crystal; symmetry; system; method; remark; net magnetization [μB per atom]; experimental value
Cu₂CoTi; Pmmm; -; DFT-PBE; -; 0.10; -
CsTlVF6; Imma; -; PBE+U; -; 0.11; -
CrTi₂N₃; Immm; (001)-plane biaxial strain: +1.6%; WC; -; 0.31; -
full-Heusler Co₂MnSi; -; lattice fixed to that of MnCo₂Ge; DFT-PBEsol; -; 1.25; unstrained Co2MnSi (L2_1 Heusler, Fm-3m): saturation moment per atom = 1.25 μB
MoV₂NbSe₆; R3; -; optB86b-vdW; -; 0.13; -
TiFe₂O₅; Cmc2₁; [100] axis strained uniaxially by +3%; LAK; -; 0.00; -
HfV2GeO8; P-4m2; on the lattice of HfZr2GeO8; DFT-PBEsol; -; 0.16; -
CrNb₂Hf₂N₅; I4/mmm; (001)-plane biaxial strain: -1.2%; DFT-PBEsol; -; 0.23; -
NiPt; R3̄m; lattice fixed to that of PtCu; SCAN; -; 0.59; unstrained NiPt (disordered, Fm-3m): saturation moment per atom = 0.25 μB (disordered, vibrating sample magnetometer)
NiMoSi; F4̄3m; -; DFT-PBE; -; 0.53; -
BaSrFeBiO6; F-43m; at 4 GPa; optB86b-vdW; not the ground state; 0.29; -
MnFe₂AsO₆; R3; -; DFT-r2SCAN; -; 0.52; -
CoRh; R3̄m; [112̄0] axis strained uniaxially by -1%; DFT-PBE; -; 1.16; -
VNaO₂; C2/m; (001)-plane biaxial strain: +1%; DFT-PBEsol; -; 0.00; -
Ni₃Ir₃Mn₂; P4mm; -; DFT-PBE; -; 0.80; -
cubic MnKF₃; -; -; DFT-PBE; -; 0.00; -